Simulation summary

## baddeleyite (ZrO2)
HSE06, of the electrons alone, at long wavelengths results
double refraction: 0.082
index of refraction (n): 2.125
measured: size of the birefringence 0.07 (baddeleyite, greatest minus least index), refractive index 2.19 (baddeleyite, mineral, biaxial)